Calculated properties

With DFT (r2SCAN), we obtain for the (110) surface of MgB2O4 (space group I-4) an ionisation energy of 7.53 eV.

With DFT (r2SCAN), we obtain for Li₄CaMg₂Ge₂N₆(001) (space group P1̄, #2) an ionisation energy of 3.87 eV.